Simulation summary

1. [Pt(OH)3(H2O)3]⁺ in aqueous solution, octahedral, S = 0: B3LYP-D4/C-PCM with no outer waters Pt–OH distance 1.954 Å, Pt–O(H2O) bond length 2.107 Å
2. aqueous conversion of [Co(OH)4(H2O)2]⁻ (octahedral, singlet) to [Co(OH)4]⁻ (tetrahedral, quintet), equation balanced using liquid H2O: LC-ωPBE-D3(BJ)/SMD//B3LYP-D4 with no outer waters (remark: not checked against measurements) standard Gibbs energy difference (products − reactants) at 25 °C -61.4 kJ/mol
3. wurtzite aluminium nitride (P63mc), chromium-for-aluminum substitution: DD-RSH-CAM r_min(Cr–N), charge state q = -2 2.14 Å, displacement of Cr from the lattice site in charge state -2 0.09 Å
4. melt-quenched amorphous InGaZnO4 (quench rate 3 K/ps), O atom (bonded to 1 In, 1 Ga and 1 Zn; 3.10 Å from the defect) at an O vacancy (charge 0; the missing O was bonded to 1 In, 1 Ga and 2 Zn; nearest metals Ga at 1.5 Å, Zn at 1.5 Å, In at 2.2 Å, Zn at 2.5 Å and Zn at 3.6 Å): HSE06 on r2SCAN geometries (remark: such values missed their lab check; a learned potential made the glass) ¹⁷O NMR quadrupolar coupling parameter C_Q 4.65 MHz